## MgLaCu2 (space group Fm-3m), under biaxial strain of +3.6% in the (111) plane, other dimensions fixed
HSE06 results
density of states N(E) averaged over approximately E_F ± 0.2 eV: 0.707 states/eV per atom
⟨v_F⟩: 4.664 10⁵ m/s
mean in-plane normal stress in the tension-positive convention: 3.326 GPa

## YVB4 (space group P6/mmm)
PET-OMat-S (machine-learned potential) results
G_VRH: 198.1 GPa
E_VRH: 444.2 GPa
stiffness matrix element C11: 486.1 GPa
stiffness matrix element C12: 33.71 GPa
stiffness matrix element C13: 96.06 GPa
stiffness matrix element C33: 341.8 GPa

## BaPbSnO4 (space group Cmcm)
r²SCAN results
heat of formation: -2.00 eV per atom

## Sc6TaSbO2 (space group Fm-3m)
HSE12s results
remark: without LO-TO splitting
highest Γ-point phonon frequency: 410 1/cm

## Sr2Ru4GaGeAs2 (space group Amm2)
PBEsol results
remark: doubtful: it relaxed to a cell whose proportions differ from the given one's by over 8%
heat of formation: -0.55 eV per atom

## KNbS3 (space group R-3)
PBEsol results
remark: without LO-TO splitting
highest Γ-point phonon frequency: 398 1/cm

## In2Al3GaAs4P2 (space group Cm), P = 1 GPa
GW (G0W0@r2SCAN) results
calculated direct gap E_g,dir: 1.605 eV

## zircon (ZrSiO4), ε_biax = +4.5% in the (110) plane
rigid-ion Morse (force field) results
energy difference ΔE with respect to the unstrained lattice: 43.66 meV per atom
mean in-plane normal stress in the tension-positive convention: 13.44 GPa

## Rb2AuH5 (space group I4mm)
PBEsol+D3 results
G_VRH: 7.08 GPa
E_VRH: 18.50 GPa
stiffness matrix element C11: 23.94 GPa
stiffness matrix element C12: 12.90 GPa
stiffness matrix element C13: 11.58 GPa

## Mn3Pd2PtNi6 (space group C2/m)
r2SCAN+rVV10 results
density of states N(E) averaged over approximately E_F ± 0.4 eV: 0.631 states/eV per atom
degree of spin polarisation around E_F: -33.80 %
largest local spin magnetic moment μ_spin: 3.832 Bohr magnetons
excess enthalpy over a mechanical mixture of P4/mmm MnPtNi2 and P4/mmm MnPdNi2: -1.768 meV per atom

## ScGa2 (space group Cmcm)
HSEsol results
calculated energy band gap: 0.00 eV

## FeCo2Sb (space group I4/mmm), under biaxial strain of -1.5% in the (001) plane, other dimensions fixed
CHGNet 0.3.0 (machine-learned potential) results
remark: without LO-TO splitting
highest Γ-point phonon frequency: 195 1/cm

## ZrPtSn (space group F-43m), +1.5% uniaxial strain along [001]
HSE06 results
V/N: 21.5 Å^3/atom

## scheelite-type barium molybdate (space group I4_1/a), under biaxial strain of +1.5% in the (001) plane, other dimensions fixed
PBEsol results
lowest ω_opt(Γ) (< 0 if imaginary): 76.80 1/cm
mean clamped-ion dielectric constant: 3.590
long-wavelength index of refraction (isotropic average): 1.895
extraordinary minus ordinary refractive index: -0.006

## Cu2MnI4 (space group I-42m)
MACE-MPA-0 (machine-learned potential) results
G_VRH: 9.21 GPa
E_VRH: 23.19 GPa
highest Γ-point phonon frequency of the simulation cell: 181.3 1/cm
ν_VRH: 0.259
longitudinal acoustic velocity (polycrystalline average): 2.410 km/s
isotropic aggregate V_S: 1.374 km/s

## WCo5 (space group P-62m), on the lattice of CuCo5
r²SCAN results
lowest ω_opt(Γ) (< 0 if imaginary): 154.7 1/cm

## SrCu3Si2 (space group P6/mmm)
r²SCAN results
heat of formation: -0.15 eV per atom

## Sr2RhAg (space group P4/mmm)
MS2 results
remark: doubtful
density of states N(E) averaged over approximately E_F ± 0.2 eV: 0.292 states/eV per atom

## RbNaH2 (space group Amm2)
SevenNet-l3i5 (machine-learned potential) results
remark: doubtful: the cell and its end members may not have kept one structure
excess enthalpy over a mechanical mixture of P63/mmc NaH and P63/mmc RbH: 45.04 meV per atom

## Li2SrSe2 (space group P-3m1)
PBEsol+D3(BJ) results
remark: without LO-TO splitting
highest Γ-point phonon frequency: 381 1/cm

## Sr2GeO4 (space group P21/m), at 4 GPa
r²SCAN results
lattice parameter a: 5.609 Å
lattice parameter b: 5.673 Å
cell length c: 6.927 Å
density: 5.000 g cm⁻³
average nearest-neighbor distance: 1.949 Å

## hcp hafnium (space group P6_3/mmc), ε_biax = -1% in the (10-10) plane
PBEsol results
density of states N(E) averaged over approximately E_F ± 0.2 eV: 0.804 states/eV per atom
⟨v_F⟩: 3.925 10⁵ m/s
direction-averaged Drude plasma frequency: 4.280 eV
orientationally averaged ρλ figure of merit: 13.62 10⁻¹⁶ Ω m²
energy difference ΔE with respect to the unstrained lattice: 3.287 meV per atom
mean in-plane normal stress in the tension-positive convention: -2.320 GPa

## Cu3TaSe3Te (space group R3m)
PBEsol results
m_e*: 1.04 m₀

## Na2CuNbS4 (space group I-42m)
WC results
calculated direct gap E_g,dir: 1.226 eV